{"compound": "ZnCdSe2", "space_group": "P-4m2", "system": "uniaxially strained by -1% along [001]", "method": "DFT-PBEsol", "arithmetic mean of the Voigt and Reuss shear moduli [GPa]": 20.54, "E_VRH [GPa]": 55.19, "elastic constant C11 [GPa]": 91.35, "elastic constant C12 [GPa]": 33.42, "elastic constant C13 [GPa]": 51.06}
{"compound": "Al6NbTa", "space_group": "Cmmm", "method": "WC", "near-Fermi-level density of states (DOS, window half-width ≈ 0.4 eV) [states/eV per atom]": 0.167}
{"compound": "TiMo2", "space_group": "I4/mmm", "system": "on the lattice of WMo2", "method": "DFT-PBEsol", "ρ(300 K) [μΩ·cm]": 8.9}
{"compound": "ZnMgSe2", "space_group": "R-3m", "method": "SevenNet-l3i5 (machine-learned potential)", "remark": "without LO-TO splitting", "highest phonon wavenumber at q = 0 (without LO–TO splitting) [1/cm]": 232}